Simulation summary

crystal  space group  theory  energy of mixing from BaSrSi and BaSrGe in the F-43m structure [meV/atom]
Ba2Sr2SiGe  P-4m2  PET-MAD-S 1.6 (machine-learned potential)  -0.470